Calculated properties

N_O in low-density a-InGaZnO₄ (5.53 g/cm³), original local environment of the O site: 2 Zn at 2.07 and 2.17 Å, 2 In at 2.09 and 2.15 Å; HSE (remark: a learned potential made the glass; not checked against measurements, and a related check on crystals missed; a single hole may be bound too weakly; one site in one model); transition level below conduction band (+1/0): 1.27 eV; transition level below conduction band (0/-1): 0.48 eV; transition level above valence band (+1/0): 1.15 eV; transition level above valence band (0/-1): 1.94 eV
a-In-Zn-O (In:Zn = 5:1) containing an O_i defect, where, in charge state 0, a peroxide bond joins an O lying 2.11 and 2.27 Å from two In atoms to an O lying 2.15 Å from Zn and 2.23 and 2.23 Å from two In atoms; r²SCAN (remark: a learned potential made the glass; not checked against measurements, and a related check on crystals missed; a single hole may be bound too weakly; one site in one model); transition level below conduction band (0/-1): 0.12 eV; transition level below conduction band (-1/-2): 0.38 eV; transition level above valence band (0/-1): 0.78 eV; transition level above valence band (-1/-2): 0.51 eV
peroxide defect formed by hole self-trapping (charge state +2) in amorphous In-Ga-Zn-O (In:Ga:Zn = 1:3:6), on atoms near (within a few Å of) an O site of the highest valence state, which started with Zn bonds of 1.93, 2.02, 2.03 and 2.13 Å; DD-PBE0 (remark: a learned potential made the glass; not checked against measurements, and a related check on crystals missed; one site in one model); transition level below conduction band (+2/0): 2.10 eV; transition level above valence band (+2/0): 1.61 eV
oxygen vacancy in amorphous In–Zn–O (In:Zn = 1:3), N = 153 atoms, sample 7; HISS (remark: a learned potential made the glass; not checked against measurements); transition level below conduction band (+2/0, between each charge's most stable site): -0.03 eV